We ran PBEsol on SSc2Se2 [Immm, orthorhombic] and found that its formation enthalpy is -1.77 eV per atom.

When Ge4Pd3Pt [Pm, monoclinic] is calculated with PBEsol, the V/N is 15.9 Å³/atom.

We ran WC on BaO3Pd [P6_3/mmc, hexagonal] and found that its V/N is 14.5 Å³/atom.

We ran rVV10 on Pt3SSe2Te3 [P3m1, trigonal] (+3% uniaxial strain parallel to [1-100]) (remark: doubtful) and found that its mean density of states in a window of roughly ±0.2 eV centred on E_F is 0.357 states/eV per atom.

We ran HSE06+BSE on Lu2Si2O7 [C2/m] (remark: doubtful) and found that its lowest direct exciton binding energy is 1.039 eV, its optical gap (lowest bright exciton) is 5.514 eV and its index of refraction at 589 nm (excitons included) is 1.844. Experimentally, Lu2Si2O7 (C2/m) has a refractive index of 1.74 (Ce-doped).

We ran r2SCAN+rVV10 on F8InNi2 [C2/m, monoclinic] (at the lattice parameters of Pd2InF8) and found that its magnetic moment per atom is 0.45 μB per atom.

We ran r²SCAN on BeBr3Cs [Cmc2_1, orthorhombic] and found that its average electron effective mass is 0.36 mₑ.

We ran LDA on SrCa2Al [P4mm] and found that its mean density of states in a window of roughly ±0.2 eV centred on E_F is 0.853 states/eV per atom and its average Fermi velocity is 3.167 10⁵ m/s.